First-principles data

With r2SCAN ΔSCF, we obtain for the H_{i}–V_{Ga} center in zinc-blende GaAs (charge -2, atom: As with 3 Ga at 2.41 to 2.42 Å, 2.2 Å from the defect) (remark: such values missed their lab check; one k-point can split like atoms by about 0.3 eV) an As 3d core-level shift relative to the perfect crystal of -1.13 eV, an initial-state component of the arsenic 3d XPS chemical shift, referenced to the defect-free host of -1.13 eV and a final-state contribution to the As 3d core-level shift relative to the perfect crystal of 0.00 eV.
With RPBE, we obtain for 6-atom Pt cluster on the Ti(0001) surface (lowest-energy isomer identified, without surface reaction) (remark: the same calculation in r2SCAN+rVV10 missed its lab check; a larger cell may hold a lower, longer shape; the slab's magnetism may be an artefact) a binding energy per atom relative to isolated adatoms (positive = bound) of -0.11 eV, a dissociation energy for loss of one atom as an isolated adatom of -0.19 eV, a formation energy per metal atom (reference: bulk metal) of -1.64 eV, an E_bind per atom, free-atom reference (positive = stable) of 6.47 eV, an E_4 + E_2 − EN (adsorbed clusters, N the total number of atoms) of -0.14 eV and an E_3 + E_3 − EN (adsorbed clusters, N the total number of atoms) of -0.34 eV.
With HISS, we obtain for a trivalent germanium defect bonded to three oxygen atoms near the boundary between nitrided GeO2 and (001) germanium (5.1 Å into the amorphous GeO2 from interface 1, total charge 0, reaction: Ge• + H2 → Ge-H + H) (remark: one path at one site in one model; the end was held apart, and is no minimum; a doubtful saddle; no saddle lies above both ends; not checked against measurements) a reverse barrier of 0.00 eV.
Calculations on a free-standing 0.44 nm diameter [001] nanowire of WSi2 (space group I4/mmm) (9 atoms per repeat, as W3Si6) with PBEsol on rescaled r2SCAN geometries (remark: this method missed its lab check on elements' work functions; partly reconstructed from the ideal cut) yield a Φ of 4.27 eV.
With rev-vdW-DF2, we obtain for the reaction Ti(CH2)* → Ti* + CH2* on Al-terminated γ-TiAl(110) (remark: this method puts whole depositions too far uphill) a surface reaction energy ΔE, each adsorbate in its own cell of 0.33 eV.
Calculations on YI2(OH) → YI(OH) + I (gas phase) with r2SCAN-D4//ωB97X-D3(BJ) (remark: not checked against measurements) yield a D_0 of 3.92 eV.
With harmonic transition-state theory on optB88-vdW//rev-vdW-DF2, we obtain for the reaction HI* → H* + I* on Cu(111) (remark: the same calculation in rev-vdW-DF2 missed its lab check on barriers; the path may rise further; only an estimate, as no saddle converged) a log10(k1/s⁻¹), forward step, T = 200 °C of 12.3, a log10(k1/s⁻¹), forward step, T = 300 °C of 12.3, a log10(k1/s⁻¹), forward step, T = 400 °C of 12.3, a log10 of the reverse rate constant in s⁻¹ at 300 °C, per site at unit coverages of 0.3 and a base-10 logarithm of the reactive sticking coefficient at 300 °C of 0.0.
Calculations on an O atom (bonded to 3 Ga at 1.84 to 1.88 Å) in amorphous Ga2O3 (defect-free, quenched sample 1) with LAK on r2SCAN geometries (remark: such values missed their lab check; a learned potential made the glass) yield a NQCC C_Q for ¹⁷O of 5.79 MHz.
Calculations on a free-standing (-111) film of 5 cation layers cut from monoclinic (P21/c) ZrO2 (with 1 HF taken up on each face per 44 Å² cell) with r2SCAN+rVV10 (remark: not checked against measurements) yield an average net cation charge from Bader analysis in cation layer 1 from the surface, mean of both surfaces of 2.67 e, an average net cation charge from Bader analysis in cation layer 2 from the surface, mean of both surfaces of 2.68 e and an average net cation charge from Bader analysis in cation layer 3 from the surface, mean of both surfaces of 2.67 e.
With ωB97M-V//ωB97X-D3(BJ), we obtain for gaseous TaBr5 (name: tantalum pentabromide) (remark: not checked against measurements) a vertical ionisation energy (VIE) of 10.16 eV, an adiabatic ionization energy (rearranged cation) of 9.30 eV, a VEA of 2.77 eV, an electron affinity (adiabatic) of 3.00 eV and an anion vertical electron detachment energy (VEDE) of 3.17 eV.
With RPBE//r2SCAN+rVV10, we obtain for an inhibitor layer of methanesulfonic acid (bound by MeSO3H → CH3SO3* + ½ H2) on bare Ru(0001) surface (in-plane cell area 1.57 nm²) (remark: r2SCAN+rVV10 missed its lab check on layers' densities and losses) a reaction energy per additional molecule on increasing the coverage from 0 to 0.6 nm⁻² of -0.77 eV, a reaction energy per additional molecule on increasing the coverage from 0.6 to 1.3 nm⁻² of -0.57 eV, a reaction energy per additional molecule on increasing the coverage from 1.3 to 1.9 nm⁻² of -0.57 eV, a reaction energy per additional molecule on increasing the coverage from 1.9 to 2.5 nm⁻² of -0.42 eV, a reaction energy per additional molecule on increasing the coverage from 2.5 to 3.2 nm⁻² of -0.35 eV and a reaction energy per additional molecule on increasing the coverage from 3.2 to 3.8 nm⁻² of -0.29 eV.
Calculations on COH adsorbed on Rh(211) with optB88-vdW//rev-vdW-DF2 (remark: the same calculation in rev-vdW-DF2 missed its lab check) yield a formation energy relative to CH4(g), H2O(g) and H2(g) of 0.95 eV.
With GGA-PBEsol, we obtain for w-AlN:In with In at 16.7% of cation sites ((0001) layer biaxially strained by 0%, one Al40In8N48 quasirandom cell, no configurational averaging) (remark: not checked against measurements) a stiffened longitudinal acoustic velocity along c of 9.32 km s⁻¹.
With r2SCAN+rVV10 on r2SCAN geometries, we obtain for an extra Cu atom in amorphous MgAl2O4 (charge +1, Fermi level at mid-gap, mean over cells' lowest sites) (remark: not checked against measurements; a learned potential made the glass) a formation energy with μ_Cu = E(bulk Cu) of 1.24 eV and an insertion energy relative to an isolated Cu atom of -2.89 eV.
With B2GP-PLYP-D3(BJ)//ωB97X-D3(BJ), we obtain for the gas-phase dissociative electron attachment e⁻ + AsH2(SMe) → AsH2 + SMe⁻ (remark: not checked against measurements) a thermodynamic threshold energy at 0 K of 0.69 eV.
With optB88-vdW on rev-vdW-DF2 geometries, we obtain for an ordered monolayer of the phosphonic acid C4H11O3P (R-PO(OH)2 → RPO3H* + H*, R = butyl, H* on a surface anion) on clean alpha-Al2O3 (0001) (2-molecule cell, 3.41 molecules/nm²) (remark: this kind of calculation missed its lab check; such changes were mostly too negative; protons moved, so the layer isn't quite the equation's product; includes a rearrangement of the surface) a coating-induced vacuum level shift without band bending of -0.53 eV.
Calculations on the gas-phase reaction Hf(CH3)2Cp2 + SiCl(OSiH3)3 → Hf(CH3)Cp2Cl + Si(CH3)(OSiH3)3 (second reactant: a molecular model of a chloride; surface modeled: silica) with ωB97X-D3(BJ) yield an interatomic distance R(Hf-Cl) of the newly created bond in the first product of 2.41 angstrom, a MBO(Hf–Cl) for the new bond in the first product of 1.02, a net atomic charge of Hf in the first product by Hirshfeld partitioning of 0.52 e, a length of the newly formed Si–C bond in the second product of 1.84 angstrom, a BO_Mayer(Si–C) of the new bond in product 2 of 1.22 and a Hirshfeld charge q(Si) at the reaction site of product 2 of 0.57 e.
Calculations on the reaction N-H* + SiH3Cl → N-SiH3* + HCl on a-Si3N4 with an areal density of 4.3 per nm² for NH2 and 4.3 per nm² for NH (in-plane cell area 1.16 nm²) with r2SCAN+rVV10 (remark: its edge-sharing tetrahedra may be unusually reactive; one patch of a glass that a learned potential made; the slab has a lower form) yield a length of the Si-N bond created by the reaction, measured in the product of 1.72 angstrom.
Calculations on an O atom (neighbours Ga at 1.87 Å (which has 4 O), In at 2.07 Å (5 O), In at 2.13 Å (4 O); 3.26 Å from the defect) at an O vacancy (charge 0; the missing O was bonded to 2 In and 1 Ga; nearest metals In at 1.9 Å, In at 1.9 Å, Ga at 3.0 Å, In at 3.1 Å and Ga at 3.5 Å) in amorphous form of InGaZnO4 with HSE06 on r2SCAN geometries (remark: such values missed their lab check; a learned potential made the glass) yield a NQCC C_Q for ¹⁷O of 4.34 MHz and an EFG asymmetry parameter η of 0.54.
Calculations on the elementary step cyclo[C(CC)CCH(O)CHCHCH]* → cyclo[C(CC)CCH(O)CCHCH]* + H* on the Mo(111) surface with rev-vdW-DF2 yield a r(C···H) of the scissile bond in the transition structure of 1.58 angstrom, a ν_imag of the transition state (magnitude, slab frozen) of 1182 cm^-1, a net Bader charge of the adsorbate at the transition state of -3.26 e and a ΔZPE‡ (forward) of -0.23 eV.
With r2SCAN on r2SCAN+rVV10 geometries, we obtain for reacted AlCl3 (split into AlCl2 (on O) and Cl (on Si)) on dried amorphous SiO2, with strained, exposed Si and 1.4 free OH per nm² (coverage 0.69 per nm²) (remark: one small patch, and a learned potential made the glass; the surface is metastable, as it has a lower form; other products may be lower) an adsorption-induced vacuum level shift ΔE_vac (relative to the surface without adsorbate) of 0.28 eV.
With PBEsol on rescaled r2SCAN geometries, we obtain for a free-standing 1.26 nm diameter [100] nanowire of MoSi2 (space group I4/mmm, no. 139) (modeled as a periodic Mo10Si20 cell of 30 atoms) (remark: not checked against measurements) an energy per atom relative to the bulk crystal at 0 K of 0.697 eV atom⁻¹ and an excess energy per unit nominal surface area at 0 K of 2.65 J/m2.
Calculations on an O atom (bonded to 1 In and 3 Zn at 1.91 to 2.19 Å) in amorphous multicomponent oxide with In, Ga and Zn cations in a mole ratio of 2:1:1 (no defects, quench #7) with HSE06 on r2SCAN geometries (remark: such values missed their lab check; a learned potential made the glass) yield a NQCC C_Q for ¹⁷O of 3.41 MHz.
With RPBE-D3//r2SCAN+rVV10, we obtain for SiH4 adsorbed on Si(111)-(1×1)-H with monolayer H termination of the top Si atoms (molecular adsorbate, areal density 0.87 nm⁻²) (remark: not checked against measurements) an adsorption energy, negative when adsorption is favourable of -0.14 eV.
With HSE06 ΔSCF on r2SCAN geometries, we obtain for an O atom (neighbours Ga at 1.83 Å (which has 4 O), Ga at 1.91 Å (4 O), Zn at 2.02 Å (4 O); 2.09 Å from the defect) at an O vacancy holding one H (charge +1; as H on metal; the missing O was bonded to 1 In, 2 Ga and 1 Zn; nearest metals Ga at 1.8 Å, Ga at 2.1 Å, In at 2.2 Å, Zn at 2.4 Å and Zn at 3.6 Å) in amorphous multicomponent oxide with In, Ga and Zn cations in a mole ratio of 1:2:1 (remark: not checked against measurements; a learned potential made the glass; without the cell's charged background, about 0.2 eV higher per unit of positive charge) an O 1s XPS binding energy shift vs. the mean over O atoms in the defect-free film of -0.03 eV.
Calculations on the aqueous oxidation of the Si-H bond of Si(OH)2F-H by H2O2 (3 further explicit waters, etchant at 1 mol/L, an alternative to the lowest path found, multistep oxidation) with LC-ωPBE-D3(BJ)/SMD//B3LYP-D4 (remark: this method missed its lab check) yield an overall free-energy barrier ΔG‡ (25 °C, largest climb from the reactants or any earlier minimum) of 124.8 kJ/mol.
With GGA-PBEsol, we obtain for Be-Zr co-doped wurtzite AlN with 4.17% Be and 4.17% Zr on the cation sites (stress-free, Al44Be2Zr2N48 SQS supercell, one configuration) a stiffened longitudinal acoustic velocity along c of 10.25 km s⁻¹.
With transition-state theory on r2SCAN+rVV10, we obtain for the reaction SiH2* → SiH* + H* (decomposition of an adsorbed fragment; the group's H moves to a surface Si atom that is bonded to its site) bridging neighbouring atoms of two dimers in one row (Ge and Ge) on otherwise clean Si(001)-2×1 (2.36 nm² cell) (remark: this method missed its lab check on barriers; a state with two lone dangling bonds may have a lower, spin-polarized form) a log10 of k in 1/s for the activated step at a temperature of 400 °C of 5.9, a log10 of k in 1/s for the activated step at a temperature of 600 °C of 7.5, a log10 of k in 1/s for the activated step at a temperature of 800 °C of 8.6 and a log10 of k in 1/s for the activated step at a temperature of 1000 °C of 9.3.
With DD-PBE0, we obtain for substitutional N at the O site in a-InGaZnO with In:Ga:Zn = 4:2:3 (site-averaged value) (remark: a learned potential made the glass; not checked against measurements, and a related check on crystals missed) a V_O filling energy per ½N2 (charge 0 vacant, -1 occupied, εF at the CBM, negative if energy is released) of 0.07 eV.
Calculations on a Cl atom (in Cl3Hf; bonded to Hf; Cl-Hf 2.29 Å; one of 2 alike) of the adsorbed product of the step Si-H* + HfCl4 → Si-HfCl3* + HCl on 4H-SiC(0001), with one H on each top Si atom (coverage 1.02 per nm²) with r2SCAN ΔSCF on r2SCAN+rVV10 geometries (remark: its lab check passed, but had no case like this; the product may have lower forms) yield a Cl 2p3/2 core-electron binding energy (CEBE) from the adsorbate-free substrate's vacuum level on a scale anchored to one measured line of 204.55 eV.
Calculations on the gas-phase dissociative ionization e⁻ + AlMe(vinyl) → AlMe⁺ + C2H3 + 2 e⁻ with PBE0-D3(BJ)//ωB97X-D3(BJ) (remark: not checked against measurements) yield a thermodynamic threshold energy at 0 K of 9.96 eV.
Calculations on an O atom (bonded to 2 Si at 1.60 to 1.61 Å with an angle of 131°; 4.4 Å from the defect's centre; 2.0 Å into the amorphous SiO2 from the interface) at an O vacancy (charge +2; 0.7 Å into the amorphous SiO2 from the interface) in a stack of o-Hf0.5Zr0.5O2(100)/a-SiO2 heterostructure with HSE06 ΔSCF (remark: atoms' shifts narrowly missed their lab check; one small model of the interface; the alloy is an ordered stand-in; atoms move off their sites; not converged with the cell's size) yield an EB(O 1s, with defect) − EB(O 1s, same atom without defect) of 0.86 eV.